Computed values

bilayer of GaSe-type GaInS2 (S-Ga-In-S from the bottom) on ZrS2 in AbC CbbC stacking, sites lettered from the bottom, anions in capitals, strained to a common lattice; HSE06-D3(BJ) on r2SCAN+rVV10 geometries (remark: not checked against measurements; sensitive to the layer spacing, which this method didn't relax); energy relative to AbC AccA stacking 103.21 meV per unit cell
amorphous oxide of In and Zn in the atomic ratio 5:1, In atom (neighbours O at 2.07, 2.14, 2.15, 2.15 and 2.19 Å; nearest metal Zn at 3.02 Å; 2.54 Å from the defect) at an O vacancy (charge +2; the missing O was bonded to 2 In and 1 Zn; nearest metals Zn at 2.1 Å, In at 2.5 Å, In at 2.5 Å, Zn at 2.6 Å and In at 3.4 Å); LAK on r2SCAN geometries (remark: such values missed their lab check, which had only other elements; a learned potential made the glass); ¹¹⁵In nuclear quadrupole coupling constant (C_Q) -245 MHz; quadrupolar asymmetry parameter ηQ 0.57
amorphous In-Ga oxide (In:Ga = 1:2), O atom (bonded to 1 In and 2 Ga; 2.24 Å from the defect) at an O vacancy holding one H (charge -1; as H on metal; the missing O was bonded to 3 Ga; nearest metals Ga at 1.6 Å, In at 2.2 Å, Ga at 2.3 Å, Ga at 2.9 Å and Ga at 3.4 Å); HSE06 on r2SCAN geometries (remark: such values missed their lab check; a learned potential made the glass; metals trap two of the electrons, and in HSE06 such forms are almost never as stable as charge +1); ¹⁷O C_Q 6.62 MHz
anatase-type TiO2–GeO2 superlattice with (100) stacking, 2 and 1 cation planes in turn, stress-free, space group Imma, the ideal anatase cell's axes, single domain at 0 K and fixed strain; LDA (remark: the same calculation in r2SCAN+rVV10 missed its lab check); average static dielectric constant 26.7; out-of-plane static relative permittivity 29.4; a-axis static dielectric constant 29.4; static dielectric constant along b 30.8; zero-frequency relative permittivity for E ∥ c 19.9
reconstructed bare monoclinic HfO2(001) with O then replaced by 2 Cl at 5.7 per nm², recoil ejection of HfCl2 from the surface, kick along the outward normal to the group HfCl2 as a whole, which has 1 Hf-O and 2 Hf-Cl bonds to the surface and whose Hf lies 1.98 Å below the highest atom, 1.06 nm² cell at 0 K; r²SCAN (remark: not checked against measurements); rigid separation energy of neutral HfCl2 from the surface (no atoms relaxed) 11.51 eV
low quartz (silica), Hf atom occupying a Si lattice site next to a Zr atom occupying a Si lattice site, charge -1, spin 1/2, about C1 symmetry, nucleus: Zr with 4 O at 1.97 to 2.00 Å, part of the defect and with the most spin; DD-PBE0 on HSE06 geometries (remark: not checked against measurements; a lower, rearranged state exists; the sign means little, as η is near 1); ⁹¹Zr quadrupole coupling constant CQ 57.9 MHz
IrAl3 [P63/mmc], mode I cleavage on (0001), Na3As-type structure, cut between atomic planes 1.24 Å apart, with Al outermost on both sides; RPBE on rescaled r2SCAN geometries (remark: not checked against measurements; may depend on the slab's thickness); ideal work of separation to form two surfaces relaxed with (1×1) periodicity 2.53 J m⁻²
the reaction Ni(EtCp)2* + O* → Ni(EtCp)* + cyclo[C(CH2CH3)(O)CHCHCHCH]* on Ni(111); rev-vdW-DF2 (remark: this method puts whole depositions too far uphill); reaction energy with each species adsorbed separately -0.78 eV